* the reaction H2* → 2 H* on Rh(211) precovered with 5.6 Cl per nm², 1.07 nm² cell: harmonic transition-state theory on rev-vdW-DF2 (remark: this method missed its lab check on clean surfaces' barriers) log10 of the forward rate coefficient in s⁻¹ at 200 °C 13.0, log10 of the forward rate coefficient in s⁻¹ at 300 °C 13.1, log10 of the forward rate coefficient in s⁻¹ at 400 °C 13.1, lg(k_rev/s⁻¹) at 300 °C, site-normalised, unit coverages 9.1, log10 of the reactive sticking probability at 300 °C, assuming no blocking by the layer -0.1